Calculations on a (001) film of BaMgS2 (about 9 Å thick (on the ordered crystal's own axes), with Sr for the outermost Ba) with HSE06+BSE yield a binding energy of the lowest direct exciton of 0.819 eV and an energy of the lowest bright exciton of 2.671 eV.